Simulation summary

monoclinic (P21/c) Hf0.5Zr0.5O2 with Ce on 6.25% of the cation sites, clamped to the polar phase's (111) plane at 0% biaxial strain, in its own lowest orientation, one quasi-random Hf15Zr15Ce2O64 cell / r2SCAN+rVV10 (remark: the monoclinic phase is strongly distorted) / crystallographic density: 7.798 g/cm³ / effective frequency of the polar phonons: 238 1/cm
polar orthorhombic (Pca21) HfO2 with Al on 12.5% of the cation sites and Nb on 12.5% of the cation sites, stress-free, one quasi-random Hf24Al4Nb4O64 cell / r2SCAN+rVV10 / crystallographic density: 9.194 g/cm³ / effective frequency of the polar phonons: 292 1/cm
monoclinic (P21/c) HfO$_{2}$ with Al on 12.5% and Ce on 6.25% of cation sites and compensating vacancies on 3.12% of O sites, stress-free, one quasi-random Hf26Al4Ce2O62 cell / r2SCAN+rVV10 / crystallographic density: 9.201 g/cm³ / effective frequency of the polar phonons: 332 1/cm
monoclinic (P21/c) ZrO2 with Ga on 6.25% of the cation sites and compensating vacancies on 1.56% of the O sites, clamped to the polar phase's (111) plane at +2% biaxial strain, in its own lowest orientation, one quasi-random Zr30Ga2O63 cell / r2SCAN+rVV10 / crystallographic density: 5.973 g/cm³ / effective frequency of the polar phonons: 246 1/cm